Computed values

hydroxylated monoclinic HfO$_2$(-111), with 2.3 terminal OH and 2.3 bridging OH per nm², reaction O-H* + O-Si(SiCl3)Cl2* → (O)2Si(SiCl3)Cl* + HCl (later ligand exchange; following O-H* + Si2Cl6 → O-Si(SiCl3)Cl2* + HCl; the grafted Si is bonded to one OH of the surface; SiCl3 = trichlorosilyl), cell area 1.31 nm² by HSE06-D3(BJ)//r²SCAN+rVV10 (remark: r2SCAN+rVV10 missed its lab check on barriers; a surface group had already gained or lost an atom, unlike in the equation; the saddle covers only part of the step; the starting fragment isn't quite the equation's) -> activation energy E$_a$ 0.70 eV, effective barrier with desorption included (largest climb from any state to a later one along the reaction path) 1.34 eV
hydroxylated (101) surface of α-cristobalite SiO$_2$ with 4.9 single silanol groups nm⁻², etch step (*CH2)2(*O)SiF + H(g) → (*CH2)(*O)SiHF + *CH2• (H• breaking the Si-C back bond, from the Si side; CH2 in place of two of the site's O neighbours), 1.63 nm² supercell by r²SCAN+rVV10 (remark: this method missed its lab check on barriers; semilocal DFT tends to lower or remove radicals' barriers) -> intrinsic activation energy (relative to the adsorbed reactant) 0.65 eV, E$_a$,overall (largest rise from any state to a later one) 0.65 eV
Ge(100)-2×1 with both atoms of every dimer capped by a single H, reaction Ge-H* + SiH(NMe2)3 → Ge-NMe2* + SiH2(NMe2)2 (ligand's swap with surface hydrogen), 1.28 nm² supercell by RPBE//r²SCAN+rVV10 (remark: not checked against measurements; a lower path may exist) -> ΔE‡ (largest minimum-to-saddle-point energy rise) 2.07 eV, apparent activation energy (TS relative to the separated reactants) 2.54 eV, E$_a$,rev (largest minimum-to-saddle rise) 1.44 eV, overall reaction barrier, maximum energy rise from any state to a subsequent state, including product desorption 2.54 eV
Al$_3$O$_3$N in the amorphous state, reaction Al-O + NH3 → Al-NH2 + H-O of one molecule with one Al-O bond, one representative scissile bond of 1.77 Å making angles of 112° and 114° at O, first shells: 3 O and 1 N around the attacked Al, 3 Al around the leaving O by r²SCAN on r²SCAN+rVV10 geometries (remark: barely checked against measurements; a learned potential made the glass; other bonds change too; probably about 0.2 eV too low, to judge by coupled cluster on molecules; the search is unsure in glasses with a metal; includes the molecule's move from another atom, where it may react more easily; the attacked bond doesn't fully break; a higher saddle may lie on the way) -> E$_a$ (from the molecule's lowest state next to the bond) 2.47 eV
otherwise H-terminated Si(110), reaction Cl* + H* → HCl(g) (recombinative desorption) at two top atoms that face each other across a trough (Si-Cl and Si-H), 1.25 nm² supercell by r²SCAN+rVV10 (remark: this method missed its lab check on barriers) -> barrier height 2.96 eV, ΔE‡_rev (adsorbed products) 0.07 eV, overall reaction barrier, maximum energy rise from any state to a subsequent state, including product desorption 3.12 eV
Si0.5Ge0.5(100)-(2×1), with one F on each dimer atom, etch step F2(g) → F (on a further Ge) + F (on a further Si), with the surface's Ge-Si parted (the first reaction of F2 near the Si-Ge back bond of (*Ge)SiF3; once the site has reacted with 2 F2), near the site: one Ge atom starts bonded to Si at 2.36, Ge at 2.43, Ge at 2.44, Ge at 2.45 Å, 1.22 nm² cell by r²SCAN+rVV10 (remark: this method missed its lab check on barriers; another bond may react more easily; one random arrangement of the alloy; the saddle may be that of another motion) -> intrinsic activation energy (relative to the adsorbed reactant) 0.06 eV, energy of the transition state relative to the isolated reactants -0.10 eV, barrier height for the reverse reaction 7.57 eV, E$_a$,overall (largest rise from any state to a later one) 0.06 eV
LiF(100) facet, ligand transfer F* + GaCl3 → Cl* + GaFCl2, which hands Cl to a top Li atom (originally bonded to 5 F), 1.18 nm² supercell by r²SCAN+rVV10 (remark: this method missed its lab check on barriers; no saddle was found; the product has a lower form) -> intrinsic activation energy (relative to the adsorbed reactant) 3.68 eV
otherwise uncovered (10-10) surface of InN, reaction Cl* + H* → HCl(g) (recombinative desorption) at two top atoms that face each other across a trough (In-Cl and N-H), 1.61 nm² supercell by HSE06-D3(BJ)//r²SCAN+rVV10 (remark: r2SCAN+rVV10 missed its lab check on barriers; no saddle was found) -> barrier height 3.22 eV
2×1-reconstructed Ge(001), otherwise H-terminated, reaction SiH2Cl2(g) → SiHCl2* + H* (dissociative adsorption; SiHCl2 goes to the Sn atom and H to the Ge atom) at the two atoms of one dimer (bare Ge and bare Sn), 2.56 nm² supercell by r²SCAN+rVV10 (remark: this method missed its lab check on barriers; one fragment hasn't reached its own site; the saddle may be that of another motion) -> E$_a$ from an intermediate 0.56 eV, apparent activation energy (TS relative to the separated reactants) 0.04 eV, E$_a$,overall (largest energy increase from any state to a later one) 0.56 eV
clean a-Al$_2$O$_3$ surface, etch step CCl4(g) → CCl3 (near the surface, with no covalent bond to it) + Cl (on 1 Al), with the surface's Al-O formed, where the CCl3 is held as a cation (CCl4 breaking its C-Cl bond), cell area 1.11 nm² by r²SCAN+rVV10 (remark: not checked against measurements; one patch of a glass that a learned potential made) -> energy barrier from the adsorbed reactants to the transition state 0.30 eV, E(TS) − E(separated reactants) -0.38 eV, backward barrier 0.16 eV, overall activation barrier ΔE‡ (largest uphill difference between any state and a subsequent one) 0.30 eV
β-Si$_3$N$_4$(0001) at surface densities of 6.0 Cl nm⁻² and 6.0 NH nm⁻², etch step (*N)SiCl3 + Cl2(g) → *NCl + SiCl4(g) (Cl2 breaking the last Si-N back bond; once the site has reacted with 2 HCl), cell area 1.50 nm² by HSE06-D3(BJ)//r²SCAN+rVV10 (remark: r2SCAN+rVV10 missed its lab check on barriers; a lower path may exist; includes the strain of a crowded layer) -> energy barrier from the adsorbed reactants to the transition state 2.38 eV, E(TS) − E(separated reactants) 2.14 eV, ΔE‡_rev (adsorbed products → TS) 3.22 eV, effective barrier (largest energy rise from an earlier to a later state along the pathway, including desorption) 2.38 eV
CuCl(110) facet, ligand transfer Cl* + Hacnac → acnac* + HCl (acnac = 4-iminopent-2-en-2-olate), which hands acnac to a top Cu atom (originally bonded to 3 Cl), 1.60 nm² supercell by RPBE//r²SCAN+rVV10 (remark: r2SCAN+rVV10 missed its lab check on barriers; no saddle was found; other bonds change too; the product has a lower form; the whole slab distorted, so it may not be the real surface) -> intrinsic activation energy (relative to the adsorbed reactant) 1.56 eV